Calculated properties

[hybrid DFT (HSE06)] RbEuS2 (R-3m), Se substituting for S, 1 in 14: density of states within about 0.4 eV of the Fermi energy = 0.028 states/eV per atom, spin polarization P close to the Fermi level = 98.23 %, total magnetic moment per cell = 42 Bohr magnetons, largest atomic spin magnetic moment = 6.151 Bohr magnetons
[r2SCAN+D3(BJ)] Mg6GaAl (P4/mmm), neutral Ga-on-Al antisite, 64-atom cell (remark: doubtful): density of states within about 0.4 eV of the Fermi energy = 0.344 states/eV per atom
[DFT (r2SCAN)] Mo2VTiO6 (R3), scandium-on-titanium substitution, substitution level 1/4 (remark: doubtful: the cells may differ in a second way, such as a distortion that only some of them made, so their differences needn't come from the stated change): density of states within about 0.4 eV of the Fermi energy = 0.158 states/eV per atom, spin polarization P close to the Fermi level = -12.06 %
[DFT-PBEsol] UFe4Al8 (C2/m), In substituting for Al (12-fold site), 1 in 16: density of states within about 0.4 eV of the Fermi energy = 0.974 states/eV per atom, spin polarization P close to the Fermi level = 21.68 %, total magnetic moment per cell = 13.04 Bohr magnetons, largest atomic spin magnetic moment = 1.374 Bohr magnetons
[DFT-PBEsol] Cr6MgP4 (P-6m2): density of states within about 0.4 eV of the Fermi energy = 1.004 states/eV per atom, spin polarization P close to the Fermi level = -3.09 %, largest atomic spin magnetic moment = 0.514 Bohr magnetons
[v2-sregTM] tricopper germanide (P63/mmc): density of states within about 0.4 eV of the Fermi energy = 0.274 states/eV per atom
[mBEEF] Ti10Ga6C (P-31m), Ta substituting for Ti (site 1 of 3), 5% Ta: density of states within about 0.4 eV of the Fermi energy = 0.841 states/eV per atom
[DFT (LDA)] Ti7Bi (I4/mmm): density of states within about 0.4 eV of the Fermi energy = 1.405 states/eV per atom
[DFT-PBEsol] Ag2Pd9Mo (P4/mmm), indium-on-silver substitution, substitution level 1/4: density of states within about 0.4 eV of the Fermi energy = 0.934 states/eV per atom
[TM] AlB2-type zirconium boride (P6/mmm), niobium-on-zirconium substitution, substitution level 1/8: density of states within about 0.4 eV of the Fermi energy = 0.150 states/eV per atom
[MVS] Cu3Zr (C2/m), neutral antisite copper on the zirconium sublattice (20-fold site), 36 atoms/cell: density of states within about 0.4 eV of the Fermi energy = 0.770 states/eV per atom
[mBEEF] GaCu4Ca2Si3 (P-4m2), neutral antisite calcium on the copper sublattice (site 1 of 3), 30 atoms/cell: density of states within about 0.4 eV of the Fermi energy = 0.366 states/eV per atom